NaAgCd2In2S6 (space group Pm) by PBEsol => Hill-averaged shear modulus GH 12.86 GPa, E_Hill 35.65 GPa, VRH Poisson's ratio 0.386, longitudinal wave speed cL in a polycrystal 4.010 km/s, polycrystalline transverse sound velocity 1.730 km/s, θD^el 198.9 K
MgZnIn4O8 (space group R3m) by MACE-MPA-0 (machine-learned potential) => Hill-averaged shear modulus GH 53.24 GPa, E_Hill 141.0 GPa, elastic constant C11 221.4 GPa, elastic constant C12 101.6 GPa, elastic constant C13 86.76 GPa, elastic constant C33 211.3 GPa